byströmite (magnesium antimonate), temperature: 300, mass of: Mg, mass: 65.4 / Boltzmann equation in r²SCAN, with Mg's mass set to 65.4 / average lattice thermal conductivity at 300 K (BTE, r2SCAN) with the atomic mass of one element changed 31.23 W m-1 K-1 / largest principal value of the r2SCAN BTE lattice thermal conductivity tensor at 300 K with the mass of one element artificially altered 34.85 W m-1 K-1 / r2SCAN BTE phonon thermal conductivity κph in the direction of poorest heat conduction at 300 K, with one element assigned a different mass 29.42 W m-1 K-1 / κL,max/κL,min at 300 K (r²SCAN, BTE, mass of one element modified) 1.18 / direction-averaged κL at 300 K without isotope scattering (r2SCAN phonon BTE, modified atomic mass for one element) 32.27 W m-1 K-1 / average phonon linewidth-to-frequency ratio at 300 K from the r2SCAN Boltzmann transport equation with the mass of one element modified 0.78 %
barium dititanate (BaTi2O5) [#5], temperature: 300, mass of: Ba, mass: 226.0 / Boltzmann equation in r²SCAN, with Ba's mass set to 226 / average lattice thermal conductivity at 300 K (BTE, r2SCAN) with the atomic mass of one element changed 2.63 W m-1 K-1 / largest principal value of the r2SCAN BTE lattice thermal conductivity tensor at 300 K with the mass of one element artificially altered 3.03 W m-1 K-1 / r2SCAN BTE phonon thermal conductivity κph in the direction of poorest heat conduction at 300 K, with one element assigned a different mass 2.21 W m-1 K-1 / κL,max/κL,min at 300 K (r²SCAN, BTE, mass of one element modified) 1.37 / direction-averaged κL at 300 K without isotope scattering (r2SCAN phonon BTE, modified atomic mass for one element) 2.63 W m-1 K-1 / average phonon linewidth-to-frequency ratio at 300 K from the r2SCAN Boltzmann transport equation with the mass of one element modified 3.72 %
BaLi2SiTe4 [#121], temperature: 300, mass of: Li, mass: 63.5 / Boltzmann equation in r²SCAN, with Li's mass set to 63.5 / average lattice thermal conductivity at 300 K (BTE, r2SCAN) with the atomic mass of one element changed 1.10 W m-1 K-1 / largest principal value of the r2SCAN BTE lattice thermal conductivity tensor at 300 K with the mass of one element artificially altered 1.23 W m-1 K-1 / r2SCAN BTE phonon thermal conductivity κph in the direction of poorest heat conduction at 300 K, with one element assigned a different mass 0.85 W m-1 K-1 / κL,max/κL,min at 300 K (r²SCAN, BTE, mass of one element modified) 1.46 / direction-averaged κL at 300 K without isotope scattering (r2SCAN phonon BTE, modified atomic mass for one element) 1.13 W m-1 K-1 / average phonon linewidth-to-frequency ratio at 300 K from the r2SCAN Boltzmann transport equation with the mass of one element modified 2.26 %
MgSrBaAs2 [#36], temperature: 300, mass of: Sr, mass: 40.1 / Boltzmann equation in r²SCAN+rVV10, with Sr's mass set to 40.1 / average lattice thermal conductivity at 300 K (BTE, r2SCAN) with the atomic mass of one element changed 2.54 W m-1 K-1 / largest principal value of the r2SCAN BTE lattice thermal conductivity tensor at 300 K with the mass of one element artificially altered 3.41 W m-1 K-1 / r2SCAN BTE phonon thermal conductivity κph in the direction of poorest heat conduction at 300 K, with one element assigned a different mass 1.80 W m-1 K-1 / κL,max/κL,min at 300 K (r²SCAN, BTE, mass of one element modified) 1.90 / direction-averaged κL at 300 K without isotope scattering (r2SCAN phonon BTE, modified atomic mass for one element) 2.56 W m-1 K-1 / average phonon linewidth-to-frequency ratio at 300 K from the r2SCAN Boltzmann transport equation with the mass of one element modified 1.44 %
LaKSe2 [#166], temperature: 300, mass of: K, mass: 204.4 / Boltzmann equation in r²SCAN, with K's mass set to 204.4 / average lattice thermal conductivity at 300 K (BTE, r2SCAN) with the atomic mass of one element changed 2.00 W m-1 K-1 / largest principal value of the r2SCAN BTE lattice thermal conductivity tensor at 300 K with the mass of one element artificially altered 2.33 W m-1 K-1 / r2SCAN BTE phonon thermal conductivity κph in the direction of poorest heat conduction at 300 K, with one element assigned a different mass 1.36 W m-1 K-1 / κL,max/κL,min at 300 K (r²SCAN, BTE, mass of one element modified) 1.71 / direction-averaged κL at 300 K without isotope scattering (r2SCAN phonon BTE, modified atomic mass for one element) 2.03 W m-1 K-1 / average phonon linewidth-to-frequency ratio at 300 K from the r2SCAN Boltzmann transport equation with the mass of one element modified 2.08 %
Ga4HgAs4S [#82], temperature: 300, grain: 20, mass of: Hg, mass: 69.7 / Boltzmann equation in r²SCAN+rVV10, with Hg's mass set to 69.7 / average lattice thermal conductivity at 300 K (BTE, r2SCAN) with the atomic mass of one element changed 5.81 W m-1 K-1 / largest principal value of the r2SCAN BTE lattice thermal conductivity tensor at 300 K with the mass of one element artificially altered 5.93 W m-1 K-1 / r2SCAN BTE phonon thermal conductivity κph in the direction of poorest heat conduction at 300 K, with one element assigned a different mass 5.75 W m-1 K-1 / κL,max/κL,min at 300 K (r²SCAN, BTE, mass of one element modified) 1.03 / direction-averaged κL at 300 K without isotope scattering (r2SCAN phonon BTE, modified atomic mass for one element) 5.83 W m-1 K-1 / average phonon linewidth-to-frequency ratio at 300 K from the r2SCAN Boltzmann transport equation with the mass of one element modified 1.54 %
Pb2ZnBeAs4 [#82], temperature: 300, mass of: Pb, mass: 72.6 / Boltzmann equation in r²SCAN, with Pb's mass set to 72.6 (remark: without scattering by electrons) / average lattice thermal conductivity at 300 K (BTE, r2SCAN) with the atomic mass of one element changed 14.56 W m-1 K-1 / largest principal value of the r2SCAN BTE lattice thermal conductivity tensor at 300 K with the mass of one element artificially altered 15.16 W m-1 K-1 / r2SCAN BTE phonon thermal conductivity κph in the direction of poorest heat conduction at 300 K, with one element assigned a different mass 13.38 W m-1 K-1 / κL,max/κL,min at 300 K (r²SCAN, BTE, mass of one element modified) 1.13 / direction-averaged κL at 300 K without isotope scattering (r2SCAN phonon BTE, modified atomic mass for one element) 14.75 W m-1 K-1 / κph,a (300 K, r2SCAN BTE, modified mass for one atomic species) 15.16 W m-1 K-1
AlPtO4 [#65], temperature: 300, mass of: Pt, mass: 27.0 / Boltzmann equation in r²SCAN, with Pt's mass set to 27 (remark: without scattering by electrons; metallic, and in good metals electrons carry most of the heat; the lattice part leaves out scattering by electrons, so may be too high) / average lattice thermal conductivity at 300 K (BTE, r2SCAN) with the atomic mass of one element changed 65.67 W m-1 K-1 / largest principal value of the r2SCAN BTE lattice thermal conductivity tensor at 300 K with the mass of one element artificially altered 97.61 W m-1 K-1 / r2SCAN BTE phonon thermal conductivity κph in the direction of poorest heat conduction at 300 K, with one element assigned a different mass 36.96 W m-1 K-1 / κL,max/κL,min at 300 K (r²SCAN, BTE, mass of one element modified) 2.64 / direction-averaged κL at 300 K without isotope scattering (r2SCAN phonon BTE, modified atomic mass for one element) 65.93 W m-1 K-1 / κph,a (300 K, r2SCAN BTE, modified mass for one atomic species) 62.44 W m-1 K-1
Y2SiTe [#166], temperature: 300, mass of: Si, mass: 73.0 / Boltzmann equation in r²SCAN, with Si's mass set to 73 (remark: without scattering by electrons; metallic, and in good metals electrons carry most of the heat; the lattice part leaves out scattering by electrons, so may be too high) / average lattice thermal conductivity at 300 K (BTE, r2SCAN) with the atomic mass of one element changed 13.07 W m-1 K-1 / largest principal value of the r2SCAN BTE lattice thermal conductivity tensor at 300 K with the mass of one element artificially altered 13.19 W m-1 K-1 / r2SCAN BTE phonon thermal conductivity κph in the direction of poorest heat conduction at 300 K, with one element assigned a different mass 13.02 W m-1 K-1 / κL,max/κL,min at 300 K (r²SCAN, BTE, mass of one element modified) 1.01 / direction-averaged κL at 300 K without isotope scattering (r2SCAN phonon BTE, modified atomic mass for one element) 13.70 W m-1 K-1 / κph,a (300 K, r2SCAN BTE, modified mass for one atomic species) 13.02 W m-1 K-1
TiGdSbO6 [#149], temperature: 300, mass of: Sb, mass: 180.9 / Boltzmann equation in r²SCAN, with Sb's mass set to 180.9 (remark: without scattering by spins) / average lattice thermal conductivity at 300 K (BTE, r2SCAN) with the atomic mass of one element changed 6.79 W m-1 K-1 / largest principal value of the r2SCAN BTE lattice thermal conductivity tensor at 300 K with the mass of one element artificially altered 7.17 W m-1 K-1 / r2SCAN BTE phonon thermal conductivity κph in the direction of poorest heat conduction at 300 K, with one element assigned a different mass 6.03 W m-1 K-1 / κL,max/κL,min at 300 K (r²SCAN, BTE, mass of one element modified) 1.19 / direction-averaged κL at 300 K without isotope scattering (r2SCAN phonon BTE, modified atomic mass for one element) 6.84 W m-1 K-1 / κph,a (300 K, r2SCAN BTE, modified mass for one atomic species) 7.17 W m-1 K-1
AlZnGd3S7 [#173], temperature: 300, mass of: Zn, mass: 16.0 / Boltzmann equation in r²SCAN, with Zn's mass set to 16 (remark: without scattering by spins) / average lattice thermal conductivity at 300 K (BTE, r2SCAN) with the atomic mass of one element changed 1.55 W m-1 K-1 / largest principal value of the r2SCAN BTE lattice thermal conductivity tensor at 300 K with the mass of one element artificially altered 2.05 W m-1 K-1 / r2SCAN BTE phonon thermal conductivity κph in the direction of poorest heat conduction at 300 K, with one element assigned a different mass 1.30 W m-1 K-1 / κL,max/κL,min at 300 K (r²SCAN, BTE, mass of one element modified) 1.57 / direction-averaged κL at 300 K without isotope scattering (r2SCAN phonon BTE, modified atomic mass for one element) 1.58 W m-1 K-1 / κph,a (300 K, r2SCAN BTE, modified mass for one atomic species) 1.30 W m-1 K-1
orthorhombic lanthanum orthoferrite, temperature: 300, grain: 20, mass of: Fe, mass: 27.0 / Boltzmann equation in r²SCAN, with Fe's mass set to 27 (remark: without scattering by spins) / average lattice thermal conductivity at 300 K (BTE, r2SCAN) with the atomic mass of one element changed 4.88 W m-1 K-1 / largest principal value of the r2SCAN BTE lattice thermal conductivity tensor at 300 K with the mass of one element artificially altered 5.37 W m-1 K-1 / r2SCAN BTE phonon thermal conductivity κph in the direction of poorest heat conduction at 300 K, with one element assigned a different mass 4.51 W m-1 K-1 / κL,max/κL,min at 300 K (r²SCAN, BTE, mass of one element modified) 1.19 / direction-averaged κL at 300 K without isotope scattering (r2SCAN phonon BTE, modified atomic mass for one element) 4.90 W m-1 K-1 / κph,a (300 K, r2SCAN BTE, modified mass for one atomic species) 4.51 W m-1 K-1